DFT results

With r²SCAN+SOC, we obtain for a Sb dopant on a Zr site (site 1 of 4) in Zr₅Te₆ [P3̄m1, no. 164] (on 1 of 15 sublattice sites) (remark: doubtful: it includes the strain energy of another functional's geometry) a substitutional energy of 3.12 eV.

With r²SCAN+rVV10, we obtain for Li substituting for Zn in CdSnZnO3 [P21/m] (1 in 4) a substitutional energy of -0.17 eV.

With HSE06, we obtain for a Ti dopant on a vanadium site (8-fold site) in V₅BGe₃ [P6₃/mcm, no. 193] (on 1 of 20 sublattice sites) a substitutional energy of -0.33 eV.

Calculations on a Mo dopant on a Nb site in Ta₄NbCN₄ [P3m1, no. 156] (on 1 of 4 sublattice sites) with PET-OMAD-S (machine-learned potential) yield a substitutional energy of 0.50 eV.

With r2SCAN, we obtain for a Se dopant on a Te site (site 1 of 2) in Sc₄SbTe₃ [C2/m, no. 12] (on 1 of 18 sublattice sites) a substitutional energy of -0.68 eV.

With r2SCAN, we obtain for a Lu dopant on an Y site in Y₂IrPdC [P4/mmm, no. 123] (on 1 of 12 sublattice sites) a substitutional energy of 0.04 eV.

Calculations on a Cr dopant on a Ti site in TiRh₃ [Pm3̄m, no. 221] (on 1 of 8 sublattice sites) with SevenNet-0 (machine-learned potential) yield a substitutional energy of 2.13 eV.

Calculations on an As dopant on a N site in NH₄At [P4̄3m, no. 215] (on 1 of 8 sublattice sites) with SOGGA (remark: doubtful: it includes the strain energy of another functional's geometry) yield a substitutional energy of 3.44 eV.

With LDA, we obtain for a Br dopant on a Se site in a sheet of CdPSe₂S (on 1 of 12 sublattice sites) (remark: doubtful) a substitutional energy of -0.11 eV.

With r2SCAN, we obtain for Ca substituting for Sc (site 2 of 4) in Sr3Sc4O9 [R3] (1 in 8) a substitutional energy of 4.30 eV.

Calculations on a Bi dopant on a Ta site in gamma-Ba₄Ta₂O₉ [P6₃/m, no. 176] (on 1 of 4 sublattice sites) with MACE-MPA-0 (machine-learned potential) yield a substitutional energy of 7.52 eV.

Calculations on a Ti dopant on a Lu site in LuO₂ [C2/m, no. 12] (on 1 of 8 sublattice sites) with PBEsol yield a substitutional energy of 2.17 eV.

Calculations on a Pd dopant on a Ru site in RuAl₅ [I4/mcm, no. 140] (on 1 of 8 sublattice sites) with r²SCAN+D3(BJ)-ATM yield a substitutional energy of -0.17 eV.

Calculations on In substituting for Zn in Hg3ZnSTe3 [R3m] (1 in 4) with r2SCAN yield a substitutional energy of 0.57 eV.

With PBEsol, we obtain for a Pb dopant on a Ga site in Y₂Rh₃GaGe₄ [P4̄m2, no. 115] (on 1 of 4 sublattice sites) a substitutional energy of 1.44 eV.

Calculations on a Sb dopant on a Sn site in Y₅Ga₂Sn [Fmmm, no. 69] (on 1 of 4 sublattice sites) with PBEsol (remark: doubtful: it relaxed to a cell whose proportions differ from the given one's by over 8%) yield a substitutional energy of -0.46 eV.